First-principles data

Ga2Ta3 (P4/mbm, #127) by DFT (r2SCAN) → E_form -0.36 eV atom⁻¹
MoYN3 (Pna21, #33) by DFT (r2SCAN) → E_form -1.07 eV atom⁻¹
Au4Ta (I4/mmm, #139) by DFT (r2SCAN) → E_form -0.06 eV atom⁻¹
In2O3 (Pbcn) by r2SCAN+rVV10 → E_form -1.88 eV atom⁻¹ [experiment: In2O3 (C-M2O3 type, Ia-3): formation enthalpy -926 kJ/mol (298 K)]
CaMn2SnO6 (R3) by r2SCAN+U → E_form -2.26 eV atom⁻¹
FeNb2B2 (P4/mbm, #127) by DFT (r2SCAN) → E_form -0.66 eV atom⁻¹
MgBa2Te3 (Pnma, #62) by SCAN → E_form -1.69 eV atom⁻¹
GaInCu2S4 (I-42m, #121) by r2SCAN+rVV10 → E_form -0.67 eV atom⁻¹